DFT results

near-interface Si vacancy in Si4O5N2/Si(001), Si side of interface 2, depth 8.9 Å, site with 4 Si neighbors, EF = E_VBM of Si, Si reference by HISS (remark: one site in one model; the defect moves or rebonds away from this site; not checked against measurements) => defect formation energy in charge state -2 7.00 eV
cyclo-C(O)CCHCHCHCCH2CH2 adsorption structure on Rh(211) by r²SCAN+rVV10//rev-vdW-DF2 (remark: the same calculation in rev-vdW-DF2 missed its lab check; the slab's lower magnetic state isn't used) => formation energy relative to H2O(g), CH4(g) and H2(g) 7.91 eV
F occupying the oxygen site in amorphous 3:2:1 In-Ga-Zn oxide, replacing O that had bonds to Ga (1.91 Å), In (2.17 and 2.21 Å) and Zn (2.24 Å), n-type limit (EF at CBM), ½F2 and ½O2 reservoirs by r2SCAN (remark: a learned potential made the glass; not checked against measurements; one site in one model) => formation energy in charge state +1 -1.36 eV
atomic H on Cp-precovered Ru(10-15) (2.4 Cp/nm²), 1.69 nm² of surface per periodic cell by rev-vdW-DF2 (remark: this method missed its lab check on clean surfaces; the search may have missed a lower arrangement of the layer) => formation energy with H2(g) as the reference state -0.59 eV
cyclo[CH2CH2CH2CH2CH] adsorbed on Al-terminated θ-CuAl2(001) by rev-vdW-DF2 (remark: this method missed its lab check) => ΔE_form (ref. CH4(g) and H2(g)) 3.42 eV
SiI2OCH3 adsorbed on the Si-terminated TaSi2(10-12) surface by RPBE//rev-vdW-DF2 (remark: the same calculation in rev-vdW-DF2 missed its lab check) => ΔEf (references: CH4(g), H2O(g), SiH4(g), HI(g), H2(g)) -0.88 eV
substitutional nitrogen impurity (N_O) in amorphous InGaZnO4, site bonds in the undoped host: Ga–O 1.89 Å, Zn–O 1.95 Å, In–O 2.12 Å, EF = E_VBM + Eg, atomic references ½N2 and ½O2 by r2SCAN (remark: a learned potential made the glass; not checked against measurements, and a related check on crystals missed; one site in one model; includes a lasting rearrangement of the glass) => formation energy in charge state +1 5.54 eV
Al(acac)(CH3) on the Al/Sc-terminated Al3Sc(111) surface, acac: acetylacetonate by rev-vdW-DF2 (remark: this method missed its lab check; some starts fell apart, so it may be short-lived) => formation energy ΔEf with respect to solid aluminum and gaseous CH4, H2O and H2 2.84 eV
F occupying the oxygen site in amorphous 4:2:3 In-Ga-Zn oxide, replacing O that had bonds to Ga (1.82 Å), Zn (1.97 and 2.02 Å) and In (2.26 Å), n-type limit (EF at CBM), ½F2 and ½O2 reservoirs by HISS (remark: a learned potential made the glass; not checked against measurements; one site in one model) => formation energy in charge state +1 -0.57 eV, formation energy in charge state -1 0.80 eV
F on O's site in amorphous In-Ga oxide (In:Ga = 1:2), at an O site originally bonded to Ga at 1.83 Å, In at 2.06 Å, In at 2.15 Å, Fermi level at the conduction band minimum, against ½F2 and ½O2 by DD-PBE0 (remark: a learned potential made the glass; not checked against measurements; one site in one model) => formation energy in charge state +1 0.33 eV, formation energy in charge state -1 -0.49 eV
F at an interstitial site in amorphous In-Ga-Zn oxide (In:Ga:Zn = 2:1:3 at. ratio), at a site where it rests at charge -1 as a fluoride ion, with F bonded to Ga at 2.00 Å, Zn at 2.05 Å, In at 2.37 Å, Fermi level at the conduction band minimum, against ½F2 by HSE06 (relaxed in HSE06) (remark: a learned potential made the glass; not checked against measurements; one site in one model) => formation energy in charge state -1 -2.83 eV
Ir(cyclo[CH2CHCHCHCHCH])/Ir(211) by rev-vdW-DF2 (remark: this method missed its lab check) => formation energy, ΔE_form, using solid Ir, CH4 gas and H2 gas as references 3.95 eV
hydrogen interstitial (H_i) in amorphous In-Ga oxide with In:Ga = 1:5, O of the OH group coordinated to 1 In + 2 Ga, avg. of 4 sites, εF at CBM, vs. 1/2 H2 by HSE06 (remark: a learned potential made the glass; not checked against measurements) => formation energy in charge state +1 -0.08 eV
F at an interstitial site in amorphous In-Ga-Zn oxide (In:Ga:Zn = 4:1:1 at. ratio), fluoride site at q = -1, F–In bond lengths 2.13 and 2.17 Å, Fermi level at the CBM, referenced to ½F2 by DD-PBE0 (remark: a learned potential made the glass; not checked against measurements; one site in one model; includes a lasting rearrangement of the glass) => formation energy in charge state -1 -3.34 eV
Al(C2H5)3Cl/RhAl(110) with mixed Al/Rh termination by r²SCAN+rVV10//rev-vdW-DF2 (remark: the same calculation in rev-vdW-DF2 missed its lab check) => formation energy ΔEf with respect to solid aluminum and gaseous CH4, HCl and H2 2.19 eV
CF2C(O)CHC(CF3)O adsorbed on Cu(111) by rev-vdW-DF2 (remark: this method missed its lab check) => E_form using H2O, CH4, HF and H2 gases as references 9.69 eV
Mo(HCl)NCl adsorbed on Mo/N-terminated β-Mo2N(001) by r²SCAN+rVV10//rev-vdW-DF2 (remark: the same calculation in rev-vdW-DF2 missed its lab check) => formation energy ΔEf with respect to solid molybdenum and gaseous HCl, NH3 and H2 -1.67 eV
TiI2 adsorbed on N/Ti-terminated TiN(100) by RPBE//rev-vdW-DF2 (remark: the same calculation in rev-vdW-DF2 missed its lab check) => formation energy, ΔE_form, using solid Ti, HI gas and H2 gas as references -2.64 eV
WHOF3 on W(110) by RPBE//rev-vdW-DF2 (remark: the same calculation in rev-vdW-DF2 missed its lab check; some starts fell apart, so it may be short-lived) => formation energy ΔEf with respect to solid tungsten and gaseous HF, H2O and H2 -3.08 eV
an interstitial O2 molecule in amorphous In-Ga oxide (In:Ga = 2:1), at a site beside a void where it rests at charge 0 as a triplet O2 molecule, with O bonded to In at 2.60 Å, and O bonded to In at 2.54 Å, Fermi level at the conduction band minimum, against O2 gas by HSE06 (remark: a learned potential made the glass; not checked against measurements, and a related check on crystals missed; without dispersion; one site in one model; includes a lasting rearrangement of the glass) => formation energy in charge state 0 0.81 eV, formation energy in charge state -1 0.05 eV, formation energy in charge state -2 -0.88 eV
F-doped amorphous Ga-Zn-O (one F_O, Ga:Zn = 5:1), site: O, original coordination: 2 Ga (1.80, 1.83 Å) + 1 Zn (2.03 Å), Fermi level: CBM, reference states: ½F2 and ½O2 by HSE06 (relaxed in HSE06) (remark: a learned potential made the glass; not checked against measurements; one site in one model) => formation energy in charge state +1 -0.16 eV
SiFN(CH3)2 adsorbed on Ni/Si-terminated NiSi(111) by RPBE//rev-vdW-DF2 (remark: the same calculation in rev-vdW-DF2 missed its lab check; the surface itself rearranges) => ΔEf (references: CH4(g), NH3(g), SiH4(g), HF(g), H2(g)) 0.48 eV
Cl occupying the oxygen site in amorphous 2:1:1 In-Ga-Zn oxide, O site with In nearest neighbors at 2.10, 2.17, 2.19 and 2.38 Å before doping, EC − EF = 0, energies referred to ½Cl2 and ½O2 by HSE06 (remark: a learned potential made the glass; not checked against measurements; one site in one model) => formation energy in charge state +1 1.87 eV, formation energy in charge state -1 2.17 eV
AlHCl adsorbed on the Al-terminated RuAl(100) surface by optB88-vdW//rev-vdW-DF2 (remark: the same calculation in rev-vdW-DF2 missed its lab check) => E_form (ref. Al(s), HCl(g)) -2.05 eV